PBE gives a (112̄0)-oriented surface of ordered Zr₀.₅Ti₀.₅N (R3̄m) (film thickness 4.7 Å) an electronic density of states near the Fermi level (within about 0.2 eV) of 0.552 states/eV per atom.
LDA predicts that a (112̄0)-oriented surface of KTiPBr (R3m) (film thickness 3.8 Å) has a magnetization M of 0.25 μB/atom.
PBEsol+D3(BJ) gives Na4SiGeS5O (Cm) (remark: doubtful: it includes the strain energy of another functional's geometry) an E_form of -1.23 eV atom⁻¹.
PBEsol gives a neutral Sb vacancy (site 2 of 2) in a sheet of GST-124 (GeSb₂Te₄) (28-atom supercell) a work function Φ of 5.22 eV.
AM05 predicts that a (001) surface slab of Zr₂N₂O (thickness t ≈ 8 Å (ordered-cell indices), Se substitution at the outermost O sites) has a work function Φ of 4.43 eV.
PBEsol gives C16 Zr₂Fe an electronic density of states near the Fermi level (within about 0.4 eV) of 1.091 states/eV per atom.
PBEsol predicts that neutral Nb on the Ti site in TiNbMoSi₆ (P2) (36-site supercell, all Δμ = 0 relative to the elemental phases) has a ΔEf of 0.18 eV.
LDA gives PbSnSSe (R3m) an E_form of -0.50 eV atom⁻¹.
PBEsol predicts that a neutral interstitial F atom in Mg₂BVO₆ (R3) (40-site supercell, all Δμ = 0 relative to the elemental phases) has a ΔEf of 0.39 eV.
PBEsol gives Sn₂Ge₂Hf₃SiO₁₆ (Pmm2) a hole effective mass (harmonic mean over directions) of 1.917 m_0 and a ΔH_mix relative to SnGeSi₂O₈ (Imm2) and SnGeHf₂O₈ (Imm2) of 33.82 meV/atom.
PBEsol predicts that MnFeTe₂ (P3̄m1) has a C12 of 54.47 GPa, a C13 of 48.36 GPa, a C33 of 124.8 GPa and a C44 of 54.70 GPa.
SevenNet-l3i5 (machine-learned potential) gives ordered Sn₀.₅Si₀.₅HfO₄ (Imm2) a polycrystalline shear wave velocity of 3.497 km s⁻¹ and an elastic Debye temperature θD of 515.5 K.
r²SCAN+D3(BJ) predicts that a freestanding sheet of ordered W₀.₅Mo₀.₅Te₂ (Cm) (number of layers: 4) (remark: doubtful) has an ionization potential (IP) of 4.93 eV.
PBE predicts that the (110) surface of fluorite-type Al2Cu (Fm-3m) (4.1 Å film) has a specific surface energy of 1.22 J/m^2.
r2SCAN gives a neutral B interstitial in calcium boride (CaB₆) (Pm3̄m) (56-atom supercell) a maximum host-atom displacement of 0.780 Å.
PBEsol predicts that TiCo (Pm3̄m) (remark: doubtful) has a magnetization M of 0.37 μB/atom.